Calculated properties

| Crystal | Space group | System | Functional | Remark | Result |
|---|---|---|---|---|---|
| BAl3As4 | Amm2 | - | MACE-MPA-0 (machine-learned potential) | - | enthalpy of formation -0.2 eV/atom |
| TeBr2 | P42/mnm | - | r²SCAN+D4 | - | enthalpy of formation -0.3 eV/atom |
| Pd3Co5 | P-6m2 | - | PW91 | doubtful: it includes the strain energy of another functional's geometry | enthalpy of formation 0.1 eV/atom |
| Pt3Cu | Cmmm | - | PET-OMAD-S (machine-learned potential) | - | enthalpy of formation -0.1 eV/atom |
| hcp Rh | P63/mmc | +0.8% axial strain in the [11-20] direction | GFN1-xTB (tight binding) | - | lowest optical-branch frequency at the BZ center (negative for an imaginary mode) 93.00 cm-1 |
| Al2GaB2N5 | Cm | +2% axial strain in the [001] direction | DFT-LDA | doubtful | hole effective mass (harmonic mean over directions) 0.798 m_0 |
| AlLa3 | Pm-3m | - | GGA-PBEsol | - | near-Fermi-level density of states (DOS, window half-width ≈ 0.2 eV) 1.234 states/eV per atom |
| Pd3Li2SO8 | R-3m | - | DFT-LDA | - | near-Fermi-level density of states (DOS, window half-width ≈ 0.4 eV) 0.437 states/eV per atom |